Computed values

rev-vdW-DF2 gives solid Ce(C13H28N3)3 (C13H28N3 has SMILES CC(C)N=C([N-]C(C)C)N(C(C)C)C(C)C) (molecular crystal, space group P21/c, Z = 4 in the primitive cell) a mean bond length ⟨d(Ce–N)⟩ of 2.530 angstrom, a closest intermolecular H···H contact of 2.08 angstrom, a shortest C···H contact between neighbouring molecules of 2.78 angstrom and a closest intermolecular C···C contact of 3.46 angstrom.